Calculated properties

Task: estimate the DFT-r2SCAN result for a Ga atom (bonded to 4 O; 2.63 Å from the defect) at interstitial H (charge +1; as a hydroxyl; nearest metals Zn at 2.4 Å, Zn at 2.5 Å, Ga at 2.6 Å, In at 2.8 Å and Zn at 2.8 Å) in a-InGaZnO$_{4}$ (cooling rate 270 K/ps) (remark: such values missed their lab check; a learned potential made the glass; includes a lasting rearrangement of the glass).
Answer: NQCC C_Q for Ga-71 -12.8 MHz and EFG tensor asymmetry 0.54